DFT results

Cd4ZnS5 (R3m)
functional: Boltzmann equation in r²SCAN
fraction of the phonon thermal conductivity carried by interband tunneling at 300 K (r2SCAN BTE): 1.55 %
ratio of maximum to minimum directional lattice thermal conductivity at 300 K from the Boltzmann transport equation with the r2SCAN functional: 1.12
lowest principal lattice thermal conductivity at 300 K from the phonon Boltzmann equation with r2SCAN force constants: 6.96 W/(m K)
mean relative phonon linewidth at 300 K (BTE, r2SCAN): 1.55 %
avg. lattice thermal conductivity (LTC) at 300 K with the r2SCAN meta-GGA: 7.54 W/(m K)

antifluorite Mg2Sn (Fm-3m)
functional: r²SCAN with the gap of HSE06, with independent particles
imaginary refractive index k of the film at 365 nm: 4.41
optical constant n of the film at a wavelength of 365 nm: 2.52